Computed values

## Na$_6$SrBr$_8$ in Fm$\bar{3}$m
r2SCAN+rVV10 results
volumetric mass density: 3.42 g/cc
energy above the lowest-energy combination of other phases: 24 meV atom⁻¹
atomisation energy per atom: 3.27 eV atom⁻¹

## LiLaAl in Imma
DFT (r2SCAN) results
volumetric mass density: 4.06 g/cc
energy above the lowest-energy combination of other phases: 50 meV atom⁻¹
atomisation energy per atom: 3.29 eV atom⁻¹
DOS at E$_F$: 0.59 per eV per atom

## copper ditelluride (CuTe$_2$) in Pa$\bar{3}$
DFT (r2SCAN) results
volumetric mass density: 7.24 g/cc
energy above the lowest-energy combination of other phases: 56 meV atom⁻¹
atomisation energy per atom: 2.82 eV atom⁻¹
DOS at E$_F$: 0.60 per eV per atom

## Ca7Ce8Re8CdH48 in F-43m
r2SCAN+U results
volumetric mass density: 6.39 g/cc

## CaGe$_3$ in I4/mmm
r2SCAN+rVV10 results
volumetric mass density: 5.23 g/cc
energy above the lowest-energy combination of other phases: 143 meV atom⁻¹
atomisation energy per atom: 3.89 eV atom⁻¹
DOS at E$_F$: 0.37 per eV per atom

## Sr$_2$La$_2$O$_5$ in Cmcm
r2SCAN+rVV10 results
volumetric mass density: 5.69 g/cc
energy above the lowest-energy combination of other phases: 64 meV atom⁻¹
atomisation energy per atom: 6.32 eV atom⁻¹

## HfTiRe in Imma
DFT (r2SCAN) results
volumetric mass density: 12.98 g/cc
energy above the lowest-energy combination of other phases: -27 meV atom⁻¹
DOS at E$_F$: 1.04 per eV per atom

## pyrite-type RuS2 in Pa-3
r2SCAN+rVV10 results
volumetric mass density: 6.19 g/cc
atomisation energy per atom: 5.02 eV atom⁻¹
experiment: density = 6.248 g/cm³ (pyrite, 298 K, X-ray diffraction), cohesive energy = 4.88 eV per atom